According to r2SCAN, CsNO3 in Pmmn has an electrons per atom (filled shells, Cs 5p) of 6.0, a band centre from the valence band top (filled shells, Cs 5p) of -6.14 eV, an electrons per atom (filled shells, N 2p) of 1.8, a band centre from the valence band top (filled shells, N 2p) of -7.79 eV, an electrons per atom (filled shells, O 2p) of 4.5 and a band centre from the valence band top (filled shells, O 2p) of -3.01 eV.
According to r2SCAN, Au4Mn in #87 has an elastic constant (C16) of -5.5 GPa.
According to r²SCAN+U, ZrNiF6 in #148 has a hole mass (in the ab plane) of 23 m_e and a hole mass (along c) of 12 m_e.
At the r2SCAN level, AgYBaS3 in #63 shows a field gradient Vzz (Y) of 2.89 ×10²¹ V/m² and a field gradient's asymmetry (Y) of 0.28.